With HSE, we obtain for oxygen vacancy in W(110)/a-HfO2/W(110) stack (site in the amorphous HfO2 film with 4 Hf bonds, 5.8 Å from the electrode's outermost plane at interface 1, 8.8×10¹³ cm⁻²) (remark: one site in one model) a charge state at the electrode's Fermi level of 0.00 e and a shortest distance across the vacancy, Hf-Hf of 3.15 Å.
Calculations on F at O's lattice site in an m-ZrO2(010) stack between TiN(001) electrodes (within the monoclinic ZrO2 layer, d = 9.8 Å from the electrode's outermost plane, interface 1, 3 Zr neighbours, 9.2×10¹³ cm^-2) with LAK (remark: one site in one model; the oxide holds a little charge at the Fermi level) yield a charge state at the electrode's Fermi level of 1 e.
Calculations on single missing O atom in a stack of amorphous HfO2 between two TaN(001) electrodes with 4.8 further O atoms per nm² (site in the amorphous HfO2 film with 4 Hf bonds, 9.6 Å from the electrode's outermost plane at interface 2, 8.0×10¹³ cm⁻²) with LAK (remark: one site in one model) yield a charge state at the electrode's Fermi level of 0.00 e.
Calculations on substitutional H at the O site in an amorphous HfO2 stack between TiN(001) electrodes with 5.2 extra O/nm² (site in the amorphous HfO2 film with 4 Hf bonds, 9.5 Å from the electrode's outermost plane at interface 1, 8.6×10¹³ cm⁻²) with LAK (remark: one site in one model) yield a charge state at the electrode's Fermi level of 1 e, a number of Bader electrons that the electrode gains from the defect of 0.36 and a Bader charge of the H atom of -0.68 e.
Calculations on an O vacancy in a stack of monoclinic HfO2(010) sandwiched between Mo(110) electrodes (within the monoclinic HfO2 layer, d = 4.5 Å from the electrode's outermost plane, interface 2, 3 Hf neighbours, 9.4×10¹³ cm^-2) with LAK (remark: one site in one model; another charge is nearly as low) yield a charge state at the electrode's Fermi level of 1 e and a number of Bader electrons that the electrode gains from the defect of 0.33.
With r²SCAN, we obtain for F on O's site in a stack of amorphous SiO2 between Ru(0001) electrodes with 1.1 more O per nm² (site in the amorphous SiO2 film with 2 Si bonds, 4.6 Å from the electrode's outermost plane at interface 1, 10.5×10¹³ cm⁻²) (remark: one site in one model) a charge state at the electrode's Fermi level of 1 e, a number of Bader electrons that the electrode gains from the defect of 0.59, a Bader charge of the F atom of -0.91 e and a length of the F atom's shortest bond, to Si of 1.76 Å.
With HSE, we obtain for an O vacancy in a stack of monoclinic HfO2(010) sandwiched between Pt(111) electrodes (within the monoclinic HfO2 layer, d = 9.7 Å from the electrode's outermost plane, interface 1, 3 Hf neighbours, 9.4×10¹³ cm^-2) (remark: one site in one model; includes a false magnetism of the electrode) a charge state at the electrode's Fermi level of 2 e, a number of Bader electrons that the electrode gains from the defect of 0.83 and a shortest distance across the vacancy, Hf-Hf of 3.63 Å.
With HSE, we obtain for an O vacancy in a stack of orthorhombic Hf0.5Zr0.5O2 between W(001) electrodes with 6.0 more O per nm² (6.5 Å from the electrode's outer plane at interface 2, in the orthorhombic Hf0.5Zr0.5O2, at a site bonded to 1 Hf + 2 Zr, 7.5×10¹³ per cm²) (remark: one site in one model) a charge state at the electrode's Fermi level of 2 e, a number of Bader electrons that the electrode gains from the defect of 0.83 and a shortest distance across the vacancy, Hf-Zr of 3.78 Å.
With LAK, we obtain for oxygen vacancy in Pt(111)/a-ZrO2/Pt(111) stack (site in the amorphous ZrO2 film with 4 Zr bonds, 7.7 Å from the electrode's outermost plane at interface 1, 9.9×10¹³ cm⁻²) (remark: one site in one model; the defect moves or rebonds away from this site; includes another atom's leaving its site; run without spin) a charge state at the electrode's Fermi level of 2 e and a number of Bader electrons that the electrode gains from the defect of 0.76.
Calculations on H on O's site in a stack of amorphous SiO2 between Mo(110) electrodes with 1.8 more O per nm² (9.2 Å from the electrode's outer plane at interface 1, in the amorphous SiO2, at a site bonded to 2 Si, 8.9×10¹³ per cm²) with LAK (remark: one site in one model) yield a charge state at the electrode's Fermi level of 0.00 e, a number of Bader electrons that the electrode gains from the defect of -0.03 and a Bader charge of the H atom of -0.72 e.
Calculations on Cl on O's site in a stack of monoclinic HfO2(001) between Ti3AlC(001) electrodes (8.8 Å from the electrode's outer plane at interface 1, in the monoclinic HfO2, at a site bonded to 3 Hf, 7.5×10¹³ per cm²) with LAK (remark: one site in one model) yield a charge state at the electrode's Fermi level of 1 e.
With LAK, we obtain for Al_Hf in the Ru(0001)/a-HfO2/Ru(0001) stack (site in the amorphous HfO2 film with 7 O bonds, 8.5 Å from the electrode's outermost plane at interface 1, 10.5×10¹³ cm⁻²) (remark: one site in one model; the defect moves or rebonds away from this site) a charge state at the electrode's Fermi level of -1 e, a number of Bader electrons that the electrode gains from the defect of -0.40 and a Bader charge of the Al atom of 2.58 e.
Calculations on the O site occupied by N in a stack of amorphous Al2O3 between two TiN(001) contacts (site in the amorphous Al2O3 film with 3 Al bonds, 8.1 Å from the electrode's outermost plane at interface 1, 8.6×10¹³ cm⁻²) with r²SCAN (remark: one site in one model) yield a charge state at the electrode's Fermi level of -1 e, a number of Bader electrons that the electrode gains from the defect of -0.60, a Bader charge of the N atom of -2.41 e and a length of the N atom's shortest bond, to Al of 1.77 Å.
With r²SCAN, we obtain for La on Al's site in a stack of amorphous Al2O3 between TaN(001) electrodes with 4.8 more O per nm² (8.6 Å from the electrode's outer plane at interface 2, in the amorphous Al2O3, at a site bonded to 4 O, 8.0×10¹³ per cm²) (remark: one site in one model; the defect moves or rebonds away from this site) a charge state at the electrode's Fermi level of 0.00 e, a number of Bader electrons that the electrode gains from the defect of 0.03, a Bader charge of the La atom of 2.13 e and a length of the La atom's shortest bond, to O of 2.21 Å.
With HSE, we obtain for F_O in the Ru(0001)/a-Al2O3/Ru(0001) stack (site in the amorphous Al2O3 film with 3 Al bonds, 8.2 Å from the electrode's outermost plane at interface 1, 10.5×10¹³ cm⁻²) (remark: one site in one model; includes another atom's leaving its site; the charge is unsure; run without spin) a charge state at the electrode's Fermi level of 1 e.
Calculations on an O vacancy in an O-enriched stack of amorphous Al2O3 between W(110) electrodes, 6.2 extra O per nm² (site in the amorphous Al2O3 film with 3 Al bonds, 7.9 Å from the electrode's outermost plane at interface 2, 8.8×10¹³ cm⁻²) with r²SCAN (remark: one site in one model) yield a charge state at the electrode's Fermi level of 2 e and a shortest distance across the vacancy, Al-Al of 3.09 Å.